Relaxed structures from a DFT study of interstitial Ni at the Ga core of the Lomer edge dislocation in GaP (F-43m)

They can include metastable forms and reference structures, such as a clean host or a free molecule. Learned potentials proposed many of the starting structures, and made any amorphous part.

The defect in the dipole's cell (Ga280NiP280, charge +1, net moment 1 μB), relaxed in r2SCAN:
561
Lattice="19.1433 -19.3605 -1.9294 19.1434 19.3605 1.9258 0 0 15.4207" pbc="T T T"
Ga 19.156 -17.302 0
P 17.356 -15.866 -0.002
P 21.169 -15.917 0.002
Ga 19.649 -11.77 0
Ga 23.482 -11.8 0.007
Ga 15.903 -11.668 -0.003
Ga 12.143 -11.504 -0.004
P 21.585 -10.386 0.002
P 25.479 -10.449 0.011
P 10.205 -10.25 -0.005
P 14.073 -10.257 -0.005
P 17.814 -10.333 -0.003
Ga 8.294 -6.411 -0.005
Ga 12.12 -6.417 -0.007
Ga 15.877 -6.314 -0.005
Ga 19.603 -6.23 -0.003
Ga 23.456 -6.213 0.001
Ga 27.382 -6.131 0.003
Ga 31.321 -6.131 0.001
P 10.21 -5.157 -0.007
P 6.467 -5.009 -0.004
P 13.958 -5.026 -0.009
P 17.667 -4.85 -0.006
P 21.475 -4.832 -0.002
P 25.359 -4.775 0
P 33.343 -4.774 0
P 29.351 -4.66 0
Ga 11.503 -1.234 -0.032
Ga 8.977 -1.123 -0.048
Ga 15.186 -0.874 -0.025
Ga 5.284 -0.798 0.011
Ga 1.449 -0.717 0.003
Ga 18.968 -0.725 -0.005
Ga 22.842 -0.674 -0.003
Ga 35.86 -0.672 -0.002
Ga 26.786 -0.577 -0.002
Ga 31.914 -0.576 -0.002
P 18.778 -18.647 1.928
Ga 21.387 -14.551 1.93
Ga 17.576 -14.506 1.926
P 23.397 -13.199 1.932
P 19.535 -13.137 1.927
P 15.831 -12.992 1.924
Ga 10.205 -8.961 1.923
Ga 14.066 -8.967 1.922
Ga 17.822 -8.997 1.925
Ga 21.598 -9 1.929
Ga 25.481 -9.022 1.937
P 8.273 -7.697 1.923
P 12.139 -7.701 1.921
P 15.945 -7.624 1.922
P 19.69 -7.593 1.926
P 23.529 -7.613 1.931
P 27.417 -7.567 1.932
Ga 10.196 -3.878 1.916
Ga 6.59 -3.682 1.907
Ga 13.832 -3.707 1.907
Ga 17.485 -3.501 1.923
Ga 21.296 -3.458 1.925
Ga 25.229 -3.377 1.927
Ga 33.474 -3.376 1.927
Ga 29.352 -3.228 1.928
P 8.479 -2.379 1.895
P 11.945 -2.409 1.931
P 4.906 -2.126 1.938
P 15.51 -2.143 1.933
P 19.291 -2.069 1.925
P 23.15 -2.035 1.926
P 35.55 -2.035 1.926
P 27.154 -1.93 1.927
P 31.546 -1.929 1.926
Ga 3.864 2.014 1.935
Ga 16.533 2.015 1.928
Ga 20.394 2.059 1.924
Ga 24.177 2.119 1.925
Ga 34.52 2.119 1.924
Ga 27.699 2.575 1.924
Ga 30.998 2.576 1.924
P 5.967 3.339 1.938
P 14.427 3.341 1.933
P 18.376 3.441 1.923
P 22.195 3.495 1.924
P 25.757 3.774 1.923
P 32.94 3.774 1.923
P 29.348 4.122 1.923
Ga 12.137 7.41 1.932
Ga 16.065 7.558 1.928
Ga 19.905 7.594 1.925
Ga 23.651 7.695 1.924
Ga 27.411 7.857 1.923
P 10.202 8.879 1.936
P 14.06 8.897 1.929
P 17.965 8.973 1.926
P 21.74 9.031 1.925
P 25.481 9.105 1.923
Ga 16.104 13.149 1.929
Ga 19.962 13.14 1.927
Ga 23.688 13.062 1.924
P 18.084 14.531 1.928
P 21.897 14.523 1.928
Ga 7.825 1.841 1.951
Ga 12.542 1.88 1.962
P 10.185 2.989 1.952
Ga 8.25 7.433 1.952
P 14.073 -10.258 3.85
Ga 8.292 -6.405 3.849
Ga 12.114 -6.407 3.845
Ga 15.865 -6.303 3.844
P 10.204 -5.147 3.846
P 6.471 -4.996 3.838
P 13.946 -5.011 3.839
Ga 15.097 -0.78 3.848
P 31.28 6.575 3.849
Ga 25.49 10.398 3.85
P 23.615 11.746 3.85
Ga 19.161 -17.301 3.855
P 17.359 -15.867 3.853
P 21.175 -15.918 3.856
Ga 19.652 -11.771 3.854
Ga 23.489 -11.806 3.859
Ga 15.904 -11.668 3.851
Ga 12.143 -11.504 3.851
P 25.49 -10.46 3.862
P 21.591 -10.39 3.855
P 17.816 -10.335 3.851
P 10.205 -10.25 3.85
Ga 19.598 -6.227 3.852
Ga 23.454 -6.211 3.858
Ga 27.382 -6.131 3.859
Ga 31.321 -6.131 3.858
P 17.661 -4.847 3.851
P 21.472 -4.83 3.854
P 25.358 -4.774 3.856
P 33.343 -4.775 3.856
P 29.351 -4.66 3.857
Ga 8.989 -1.167 3.855
Ga 11.406 -1.157 3.865
Ga 5.307 -0.787 3.865
Ga 1.456 -0.716 3.858
Ga 18.955 -0.716 3.851
Ga 22.837 -0.671 3.853
Ga 35.862 -0.671 3.854
Ga 26.785 -0.577 3.853
Ga 31.915 -0.576 3.853
P 7.408 0.521 3.87
P 12.99 0.528 3.854
P 3.505 0.669 3.861
P 16.902 0.67 3.851
P 20.775 0.714 3.851
P 24.659 0.786 3.852
P 34.039 0.786 3.852
P 28.229 1.295 3.851
P 30.469 1.296 3.851
Ga 10.198 4.46 3.887
Ga 6.14 4.72 3.868
Ga 14.264 4.727 3.864
Ga 18.165 4.812 3.852
Ga 21.977 4.856 3.852
Ga 25.659 5.095 3.851
Ga 33.038 5.095 3.85
Ga 29.348 5.369 3.851
P 8.238 5.972 3.87
P 12.162 5.968 3.865
P 16.155 6.162 3.855
P 20.018 6.225 3.851
P 23.723 6.37 3.851
P 27.417 6.575 3.85
Ga 10.207 10.325 3.863
Ga 14.07 10.331 3.858
Ga 17.959 10.363 3.854
Ga 21.737 10.372 3.852
P 16.024 11.744 3.856
P 12.139 11.793 3.859
P 19.867 11.772 3.854
Ga 18.264 15.905 3.856
Ga 22.083 15.874 3.858
P 20.265 17.294 3.857
P 18.78 -18.647 5.783
Ga 21.39 -14.551 5.784
Ga 17.578 -14.507 5.781
P 23.401 -13.202 5.786
P 19.537 -13.138 5.781
P 15.832 -12.992 5.779
Ga 10.204 -8.957 5.776
Ga 14.063 -8.963 5.775
Ga 17.819 -8.993 5.776
Ga 21.6 -9.001 5.78
Ga 25.487 -9.031 5.789
P 8.272 -7.692 5.777
P 12.137 -7.695 5.773
P 15.941 -7.619 5.771
P 19.692 -7.596 5.776
P 23.533 -7.618 5.784
P 27.419 -7.57 5.787
Ga 10.204 -3.87 5.776
Ga 6.574 -3.706 5.779
Ga 13.837 -3.709 5.771
Ga 17.473 -3.484 5.772
Ga 21.293 -3.455 5.78
Ga 25.229 -3.376 5.782
Ga 33.474 -3.375 5.783
Ga 29.352 -3.227 5.783
P 8.449 -2.417 5.774
P 11.963 -2.419 5.773
P 4.91 -2.126 5.788
P 15.501 -2.128 5.765
P 19.291 -2.066 5.777
P 23.149 -2.034 5.78
P 35.551 -2.034 5.781
P 27.154 -1.929 5.781
P 31.547 -1.929 5.781
Ga 7.848 1.84 5.796
Ga 12.554 1.846 5.783
Ga 3.874 2.015 5.789
Ga 16.536 2.019 5.779
Ga 20.395 2.06 5.779
Ga 24.177 2.12 5.78
Ga 34.522 2.119 5.779
Ga 27.7 2.575 5.779
Ga 30.999 2.576 5.779
P 10.204 2.983 5.803
P 5.98 3.334 5.791
P 14.428 3.334 5.782
P 18.38 3.444 5.779
P 22.196 3.495 5.779
P 25.758 3.774 5.779
P 32.941 3.773 5.778
P 29.349 4.122 5.778
Ga 8.266 7.414 5.799
Ga 12.144 7.416 5.793
Ga 16.068 7.559 5.783
Ga 19.906 7.594 5.779
Ga 23.651 7.696 5.778
Ga 27.411 7.857 5.777
P 10.206 8.878 5.792
P 14.065 8.9 5.787
P 17.967 8.974 5.782
P 21.741 9.032 5.779
P 25.482 9.107 5.778
Ga 16.104 13.147 5.785
Ga 19.962 13.139 5.782
Ga 23.695 13.069 5.771
P 18.084 14.531 5.784
P 21.897 14.522 5.784
Ga 19.16 -17.302 7.71
P 17.359 -15.866 7.708
P 21.174 -15.918 7.711
Ga 19.65 -11.769 7.706
Ga 23.487 -11.804 7.711
Ga 15.903 -11.667 7.705
Ga 12.142 -11.503 7.705
P 25.492 -10.466 7.718
P 21.589 -10.389 7.707
P 14.073 -10.256 7.702
P 17.815 -10.333 7.703
P 10.205 -10.248 7.703
Ga 8.293 -6.405 7.706
Ga 12.116 -6.408 7.701
Ga 15.872 -6.308 7.7
Ga 19.602 -6.229 7.701
Ga 23.456 -6.213 7.709
Ga 27.382 -6.131 7.712
Ga 31.322 -6.131 7.712
P 10.206 -5.149 7.704
P 6.463 -5.009 7.71
P 13.954 -5.02 7.696
P 17.668 -4.852 7.691
P 21.475 -4.832 7.706
P 25.359 -4.775 7.709
P 33.343 -4.774 7.71
P 29.351 -4.66 7.711
Ga 8.996 -1.177 7.703
Ga 11.418 -1.18 7.703
Ga 5.312 -0.788 7.714
Ga 15.106 -0.791 7.69
Ga 1.458 -0.715 7.713
Ga 18.96 -0.717 7.704
Ga 22.84 -0.672 7.707
Ga 35.864 -0.671 7.708
Ga 26.786 -0.577 7.708
Ga 31.916 -0.576 7.708
P 7.416 0.516 7.716
P 13 0.512 7.691
P 3.509 0.667 7.714
P 16.907 0.666 7.701
P 20.779 0.713 7.705
P 24.662 0.786 7.707
P 34.04 0.786 7.707
P 28.231 1.295 7.706
P 30.471 1.296 7.707
Ga 10.209 4.448 7.732
Ga 6.144 4.716 7.719
Ga 14.27 4.722 7.707
Ga 18.169 4.813 7.706
Ga 21.98 4.857 7.706
Ga 25.66 5.096 7.706
Ga 33.039 5.095 7.705
Ga 29.349 5.369 7.706
P 8.246 5.962 7.726
P 12.168 5.963 7.72
P 16.158 6.162 7.709
P 20.021 6.227 7.707
P 23.724 6.371 7.706
P 27.417 6.576 7.705
P 31.281 6.575 7.704
Ga 10.207 10.32 7.72
Ga 14.071 10.329 7.717
Ga 17.961 10.364 7.71
Ga 21.741 10.376 7.704
Ga 25.49 10.401 7.704
P 16.024 11.743 7.713
P 12.139 11.79 7.716
P 19.868 11.772 7.709
P 23.618 11.752 7.702
Ga 18.265 15.906 7.711
Ga 22.084 15.879 7.712
P 20.265 17.295 7.711
P 18.775 -18.648 9.637
Ga 21.382 -14.551 9.637
Ga 17.574 -14.506 9.635
P 23.391 -13.196 9.638
P 19.532 -13.135 9.635
P 15.83 -12.99 9.633
Ga 10.204 -8.96 9.632
Ga 14.066 -8.966 9.63
Ga 17.823 -8.997 9.631
Ga 21.6 -9.001 9.635
Ga 25.484 -9.028 9.641
P 8.273 -7.695 9.633
P 12.139 -7.701 9.627
P 15.946 -7.625 9.626
P 19.693 -7.595 9.63
P 23.532 -7.617 9.637
P 27.418 -7.569 9.64
Ga 10.207 -3.871 9.631
Ga 6.581 -3.699 9.639
Ga 13.841 -3.714 9.623
Ga 17.495 -3.505 9.616
Ga 21.301 -3.459 9.633
Ga 25.232 -3.377 9.636
Ga 33.474 -3.375 9.637
Ga 29.353 -3.227 9.638
P 8.459 -2.407 9.638
P 11.967 -2.422 9.631
P 15.53 -2.16 9.593
P 4.91 -2.126 9.64
P 19.302 -2.072 9.628
P 23.156 -2.036 9.634
P 35.551 -2.034 9.636
P 27.157 -1.93 9.636
P 31.547 -1.929 9.636
Ga 7.836 1.827 9.646
Ga 12.586 1.838 9.606
Ga 3.871 2.013 9.642
Ga 16.552 2.011 9.627
Ga 20.403 2.059 9.633
Ga 24.181 2.119 9.635
Ga 34.522 2.119 9.635
Ga 27.702 2.575 9.634
Ga 31 2.577 9.634
P 5.977 3.331 9.644
P 14.445 3.332 9.63
P 18.388 3.444 9.632
P 22.201 3.496 9.634
P 25.76 3.774 9.634
P 32.942 3.774 9.633
P 29.35 4.123 9.633
Ga 16.07 7.56 9.635
Ga 19.909 7.597 9.633
Ga 23.653 7.697 9.633
Ga 27.411 7.859 9.632
P 10.206 8.87 9.65
P 14.062 8.892 9.646
P 17.969 8.975 9.637
P 21.744 9.035 9.633
P 25.482 9.108 9.632
Ga 16.104 13.148 9.64
Ga 19.962 13.14 9.637
Ga 23.689 13.061 9.635
P 18.084 14.531 9.638
P 21.897 14.522 9.638
P 10.214 2.954 9.652
Ga 8.268 7.403 9.655
Ga 12.14 7.4 9.652
P 13.959 -5.031 11.545
P 17.671 -4.854 11.549
Ga 15.177 -0.838 11.508
P 13.101 0.443 11.47
Ga 14.277 4.726 11.544
Ga 19.145 -17.302 11.565
P 17.349 -15.865 11.563
P 21.148 -15.913 11.566
Ga 19.65 -11.77 11.563
Ga 23.484 -11.804 11.567
Ga 15.904 -11.668 11.561
Ga 12.143 -11.504 11.561
P 25.486 -10.459 11.569
P 21.587 -10.388 11.564
P 14.074 -10.257 11.559
P 17.815 -10.333 11.561
P 10.205 -10.249 11.56
Ga 8.294 -6.408 11.562
Ga 12.119 -6.416 11.555
Ga 15.879 -6.316 11.554
Ga 19.605 -6.232 11.558
Ga 23.457 -6.213 11.564
Ga 27.382 -6.131 11.567
Ga 31.322 -6.131 11.567
P 10.21 -5.156 11.555
P 6.469 -5.005 11.569
P 21.477 -4.832 11.561
P 25.36 -4.775 11.564
P 33.343 -4.774 11.565
P 29.352 -4.66 11.566
Ga 11.433 -1.169 11.558
Ga 9.003 -1.149 11.558
Ga 5.304 -0.789 11.566
Ga 1.453 -0.716 11.567
Ga 18.981 -0.724 11.556
Ga 22.849 -0.674 11.561
Ga 35.861 -0.671 11.563
Ga 26.789 -0.577 11.563
Ga 31.915 -0.576 11.563
P 7.396 0.52 11.577
P 3.5 0.666 11.569
P 16.939 0.658 11.551
P 20.794 0.711 11.559
P 24.668 0.786 11.562
P 34.038 0.786 11.562
P 28.232 1.295 11.562
P 30.472 1.297 11.562
Ga 10.192 4.4 11.583
Ga 6.128 4.719 11.568
Ga 18.175 4.812 11.558
Ga 21.983 4.856 11.561
Ga 25.661 5.096 11.561
Ga 33.038 5.096 11.56
Ga 29.349 5.37 11.56
P 8.243 5.947 11.588
P 12.158 5.937 11.588
P 16.163 6.164 11.562
P 20.024 6.228 11.561
P 23.726 6.372 11.561
P 27.418 6.577 11.56
P 31.281 6.577 11.559
Ga 10.207 10.321 11.573
Ga 14.071 10.33 11.569
Ga 17.96 10.363 11.565
Ga 21.739 10.373 11.564
Ga 25.49 10.399 11.561
P 16.024 11.743 11.567
P 23.616 11.748 11.565
P 12.139 11.791 11.57
P 19.867 11.772 11.565
Ga 18.265 15.906 11.566
Ga 22.085 15.878 11.565
P 20.265 17.295 11.565
Ga 12.935 1.694 13.408
P 18.772 -18.648 13.494
Ga 21.377 -14.55 13.495
Ga 17.572 -14.506 13.491
P 23.382 -13.192 13.5
P 19.529 -13.135 13.492
P 15.829 -12.99 13.49
Ga 10.206 -8.962 13.488
Ga 14.067 -8.967 13.487
Ga 17.823 -8.997 13.489
Ga 21.599 -9.001 13.492
Ga 25.483 -9.026 13.497
P 8.273 -7.698 13.488
P 12.14 -7.701 13.485
P 15.946 -7.624 13.486
P 19.692 -7.594 13.489
P 23.531 -7.616 13.493
P 27.417 -7.568 13.495
Ga 10.213 -3.887 13.485
Ga 6.584 -3.694 13.498
Ga 13.859 -3.741 13.475
Ga 17.5 -3.51 13.48
Ga 21.302 -3.46 13.49
Ga 25.232 -3.377 13.492
Ga 33.474 -3.375 13.492
Ga 29.353 -3.227 13.493
P 8.478 -2.408 13.477
P 11.984 -2.444 13.462
P 15.526 -2.163 13.453
P 4.911 -2.125 13.496
P 19.301 -2.071 13.487
P 23.155 -2.036 13.49
P 35.551 -2.034 13.491
P 27.157 -1.93 13.492
P 31.547 -1.929 13.491
Ga 7.726 1.86 13.506
Ga 3.833 2.015 13.497
Ga 16.604 2.006 13.478
Ga 20.419 2.056 13.487
Ga 24.187 2.119 13.49
Ga 34.516 2.119 13.49
Ga 27.703 2.575 13.489
Ga 30.999 2.577 13.489
P 5.901 3.355 13.502
P 14.533 3.364 13.486
P 18.417 3.449 13.488
P 22.21 3.497 13.49
P 25.763 3.775 13.489
P 32.938 3.775 13.488
P 29.35 4.124 13.488
Ga 8.26 7.416 13.504
Ga 12.139 7.407 13.502
Ga 16.065 7.558 13.493
Ga 19.906 7.594 13.49
Ga 23.651 7.695 13.489
Ga 27.411 7.858 13.488
P 10.203 8.874 13.5
P 14.06 8.895 13.497
P 17.965 8.972 13.493
P 21.741 9.031 13.49
P 25.481 9.106 13.488
Ga 16.105 13.149 13.494
Ga 19.963 13.14 13.492
Ga 23.692 13.064 13.493
P 18.085 14.531 13.493
P 21.898 14.523 13.493
P 9.99 2.966 13.598
Ni 10.896 1.127 14.52
P 7.368 0.533 15.436
P 3.493 0.669 15.427
P 16.907 0.667 15.416
P 20.781 0.712 15.417
P 24.662 0.785 15.419
P 34.037 0.786 15.418
P 28.23 1.295 15.417
P 30.469 1.296 15.417
Ga 6.117 4.726 15.436
Ga 14.256 4.724 15.435
Ga 18.167 4.812 15.419
Ga 21.979 4.856 15.417
Ga 25.659 5.096 15.417
Ga 33.037 5.095 15.416
Ga 29.348 5.369 15.416
P 8.205 5.996 15.449
P 12.142 5.952 15.424
P 16.15 6.159 15.42
P 20.018 6.226 15.418
P 23.723 6.371 15.417
P 27.416 6.576 15.416
P 31.279 6.576 15.415
Ga 10.205 10.323 15.427
Ga 14.07 10.331 15.423
Ga 17.959 10.363 15.42
Ga 21.737 10.371 15.418
Ga 25.489 10.398 15.416
P 16.024 11.743 15.422
P 23.615 11.746 15.418
P 12.138 11.792 15.424
P 19.867 11.772 15.42
Ga 18.266 15.906 15.421
Ga 22.086 15.877 15.42
P 20.266 17.295 15.421
P 13.038 0.535 15.465
Ga 10.129 4.48 15.472
